First-principles data

r²SCAN gives HfNiCuSi$_{2}$ in I-4m2 a colour CIELAB (L*) of 76, a colour CIELAB (a*) of 1, a colour CIELAB (b*) of 3 and a colour CIELAB (C*) of 3.